Computed values

* PdSn₃P₄ in Pmm2: r²SCAN V/N 24.5 Å^3/atom
* ScTiGeN in P-3m1: GGA-PBEsol V/N 13.7 Å^3/atom